Calculated properties

Formula  Symmetry  System  Method  Remark  Result
HfZrO4  Pc  vacancy of O next to a vacancy of Zr, polar orthorhombic phase, Hf and Zr in alternate (001) planes, charge -3, spin 1/2, on the O site with 1 Hf and 2 Zr at a mean 2.11 Å, about C1 symmetry, nucleus: O with 1 Zr at 1.92 Å and 1 Hf at 2.00 Å, 4.85 Å from the atom with the most spin  hybrid DFT (HSE06)  -  isotropic part of the ¹⁷O hyperfine tensor -9.36 MHz; anisotropic ¹⁷O hyperfine coupling constant b (A∥ = a + 2b) -1.35 MHz; ¹⁷O NQCC -0.90 MHz; quadrupolar asymmetry parameter η_Q 0.65; local spin population from Voronoi analysis 0.035 electrons; PAW-sphere s spin population of the atom 0.001 electrons
amorphous InGaZnO4  -  O atom (bonded to 1 In, 1 Ga and 1 Zn at 1.82 to 2.06 Å), defect-free, quenched sample 1  DFT (r2SCAN)  such values missed their lab check; a learned potential made the glass  C_Q(¹⁷O) -4.50 MHz; η_Q 0.79
gaseous SnMe3F  -  name: fluorotrimethyltin  binary-encounter-Bethe (BEB) theory on Hartree-Fock orbitals with an ωB97M-V threshold  not checked against measurements  σ_max (total electron-impact ionization) 13.1 Å²; electron energy at which the ionization cross section peaks 76 eV
β-Si3N4(0001) with 6.0 OH and 6.0 NH per nm²  -  dimethylbis(methylcyclopentadienyl)hafnium adsorbed, 1.50 nm² cell  r2SCAN+rVV10  the slab has a lower form  minimum C(molecule)–H(surface) distance 2.23 Å; sum of the Bader net atomic charges over the adsorbed molecule 0.05 e
dissociative attachment process e + TaO2Br → Br⁻ + TaO2 in the gas phase  -  -  ωB97M-V//ωB97X-D3(BJ)  not checked against measurements  E_th (thermochemical, 0 K) 0.70 eV
bare Si(100), with buckled dimers (p(2×2))  -  Al atom (bonded to 3 N, and to Si of the surface) of intact adsorbed Al(NMe2)3, coverage 0.85 per nm²  r2SCAN ΔSCF on r2SCAN+rVV10 geometries  its lab check passed, but had no case like this; its calibration, in a metal, may not carry over  Al 2p3/2 binding energy (referenced to the vacuum level of the adsorbate-free surface, calibrated to one measured line) 79.07 eV
polar orthorhombic (Pca21) ZrO2 with Gd on 3.12% of the cation sites and Ta on 3.12% of the cation sites  -  stress-free, one quasi-random Zr30GdTaO64 cell, lowest unconstrained path found for polarization reversal in 32 formula units  r2SCAN+rVV10  not checked against measurements  polarization reversal barrier 33.1 meV per formula unit
the gas-phase ion-pair formation e⁻ + Ni(O2CH)2 → Ni(O2CH)⁺ + O2CH⁻ + e⁻  -  -  ωB97M-V//ωB97X-D3(BJ)  not checked against measurements; a ground state's spin is unsure  E_th (thermochemical, 0 K) 9.01 eV
Mo(110) clean surface  -  reaction WCl4* → WCl3* + Cl* (further dissociation; following WCl5 → WCl4* + Cl*; the grafted W is bonded to four Mo of the surface), surface cell area 1.12 nm²  r2SCAN+rVV10  not checked against measurements; other bonds change too  reaction energy -0.44 eV
gaseous WO2(OiPr)2  -  name: diisopropoxodioxotungsten  ωB97M-V without VV10//ωB97X-D3(BJ)  not checked against measurements  isotropic static electronic polarizability 18.9 Å^3
(0001)-oriented α-Al2O3 with a hydroxylated surface, 15.3 bridge-bonded OH per nm²  -  reaction O-H* + Hf(NEtMe)4 → O-Hf(NEtMe)3* + HNEtMe (first ligand exchange), surface cell area 1.37 nm²  transition-state theory on HSE06-D3(BJ)//r2SCAN+rVV10  r2SCAN+rVV10 missed its lab check on barriers  log10 of the surface reaction rate constant in s⁻¹, starting from the adsorbed state, at 100 °C 6.9; log10 of the surface reaction rate constant in s⁻¹, starting from the adsorbed state, at 200 °C 8.1; log10 of the surface reaction rate constant in s⁻¹, starting from the adsorbed state, at 300 °C 8.9; log10 of the surface reaction rate constant in s⁻¹, starting from the adsorbed state, at 400 °C 9.5
Ia-3 In2O3 with 9.5×10²⁰ W atoms/cm³ occupying 3.12% of the In positions  -  ordered array of neutral impurities, 6 nearest-neighbor O, pure host's r2SCAN lattice, local symmetry 2, spin-orbit coupling neglected  TASK on r2SCAN geometries  the same calculation in HSE06 missed its lab check; another form is close in energy, and other methods may prefer it  Burstein–Moss shift of the undoped host at the same electron concentration in the rigid-band approximation 1.128 eV; electron optical mass (pristine host, rigid-band model, same carrier concentration) 0.397 m_0; unscreened plasmon energy of the undoped host at matched electron density in the rigid-band approximation (RBA) 1.82 eV
free-standing puckered SnSe ML with Bi at one Se site  -  -  hybrid DFT (HSE06)  such values missed their lab check  ε(0/+) − E_v 0.38 eV; donor ionization energy (0/+) 1.22 eV; ε(+1/0) − E_vac -4.39 eV; acceptor ionization energy (-/0) 0.61 eV; E_c − ε(-/0) 0.99 eV; ε(0/-1) − E_vac -4.16 eV
AlN  P63mc  Y on Al's site at the I1 stacking fault on (0001), charge 0  DFT (r2SCAN)  -  net atomic charge of Y from Bader analysis, site nearest the fault plane 1.96 e; distance between yttrium and its closest atom, for Y on the site nearest the fault plane 2.158 Å; net atomic charge of Y from Bader analysis, far from the fault 1.97 e; Y nearest-neighbour distance far from the fault plane 2.158 Å; defect relaxation volume away from the fault, in the bulk-like region 12.8 Å^3
polar orthorhombic (Pca21) Hf0.5Zr0.5O2 with Y on 6.25% of the cation sites and compensating vacancies on 1.56% of the O sites  -  (001) thin film, in-plane biaxial strain 0%, one Hf15Zr15Y2O63 quasirandom supercell, homogeneous ferroelectric switching along the polar/spacer layer-exchange path  DFT (r2SCAN)  not checked against measurements  energy difference between the reversed and initial states at fixed dopant positions 16.5 meV per formula unit; half the switched polarization along c 46.6 μC/cm2
polar orthorhombic (Pca21) Hf0.5Zr0.5O2 with Ga on 6.25% of the cation sites and compensating vacancies on 1.56% of the O sites  -  (001) thin film, in-plane biaxial strain -1%, one Hf15Zr15Ga2O63 quasirandom supercell, homogeneous ferroelectric switching along the polar/spacer layer-exchange path  DFT (LDA)  not checked against measurements  polarization reversal barrier 44.2 meV per formula unit; energy difference between the reversed and initial states at fixed dopant positions 27.7 meV per formula unit; half the switched polarization along c 50.7 μC/cm2